Calculated properties

1. Co1 Ni1 Si4(101) (P4/mmm, No. 123), 12.3 Å thick: PBEsol work function φ 4.94 eV
2. Si1 Ti1, slab cut parallel to the (010) plane, approx. thickness 8 Å, Ta instead of the outermost Ti: PBE average nearest-neighbor distance ⟨dNN⟩ 2.634 Å, thickness t measured between outermost atomic centres 6.547 Å, nearest-neighbour distance from a substitution site to the rest of the slab 2.633 Å
3. chalcopyrite CuGaSe2(110), 10.1 Å thick: rSCAN ionisation energy 5.41 eV
4. Co3O4 (I41/amd), Ni substituting for Co (6-fold site), 1 in 12: PBEsol lattice constant a 5.648 Å, lattice parameter c 7.991 Å, ⟨dNN⟩ (dopant site, 6-fold coordination) 1.946 Å, change in average atomic volume 0.275 %
5. ordered MoS0.5Se1.5 (Pmn21, No. 31): LDA (remark: doubtful: it includes the strain energy of another functional's geometry) enthalpy of formation -0.81 eV atom⁻¹
6. RuIr (P4/mmm), (110) surface, 9.5 Å film: PBEsol surface energy γ 3.55 J/m^2
7. Al2 O3(010) (Pnnm, No. 58), 14.6 Å thick: r2SCAN electron affinity 4.05 eV [observed: Al2 O3 (amorphous): electron affinity = 3 eV]
8. O4 Si1 Zr1(110) (I41/amd, No. 141), 4.6 Å thick: LDA average nearest-neighbor distance ⟨dNN⟩ 1.722 Å, z_max − z_min of the slab's atomic positions 4.194 Å, shortest nearest-neighbor distance 1.637 Å